Calculated properties

DFT-LDA run on Ti2CN (space group P4/mmm) finished: computed VBM–CBM gap = 0.0 eV
GW (G₀W₀@PBEsol) run on zinc-blende GaP (space group F-43m), -3% biaxial strain in the (111) plane finished: computed VBM–CBM gap = 1.7 eV; vs measured: unstrained GaP (F-43m): band gap = 2.35 eV